Compound & System & Functional & Remark & Result \\
\hline
net deposition reaction 4TiF$_{4}$(g) + 6SiH$_{2}$I$_{2}$(g) = TiSi$_{2}$(s) + 3TiI$_{4}$(g) + 4SiF$_{4}$(g) + 6H$_{2}$(g) & - & rev-vdW-DF2 & this method missed its lab check, putting depositions too far uphill & reaction energy (electronic) -5.33 eV; reaction Gibbs energy at 200 °C with all gaseous species at partial pressures of 1 bar -5.97 eV; reaction Gibbs energy at 300 °C with all gaseous species at partial pressures of 1 bar -6.08 eV; reaction Gibbs energy at 400 °C with all gaseous species at partial pressures of 1 bar -6.22 eV \\
F on N's site with added H near the interface of Si3N4 on the polar faces of GaN & 3.2 Å into the GaN from interface 1, the Ga face, (0001), of GaN against Si3N4 & TASK & one site in one model; its depth differs with its charge; the same calculation in HSE06 missed its lab check & +3/+1 trap level above the GaN valence band edge 0.84 eV \\
substitutional Al on an Zr site near the amorphous ZrO$_{2}$/amorphous Al$_{2}$O$_{3}$ interface & distance to interface 1 = 0.7 Å, in a-ZrO$_{2}$, O coordination number 7 & r2SCAN & one site in one model; one charge is only metastable; includes a wider rearrangement of the stack; not converged with the cell's size; the same calculation in HSE06 missed its lab check & (0/-1) charge transition level above the VBM of amorphous ZrO$_{2}$ -0.01 eV \\
intact C-O bond near the SiO$_{2}$/4H-SiC interface on the (1$\bar{1}$00) face & 0.4 Å into the amorphous SiO2 from interface 1, total charge 0, reaction: C-O + H2O → C-OH + H-O & HISS & one path at one site in one model; may include a change elsewhere in the stack; more than one step, with one saddle converged; not checked against measurements & TS energy referenced to the separated reactants, neutral site and gas-phase H$_{2}$O 2.82 eV \\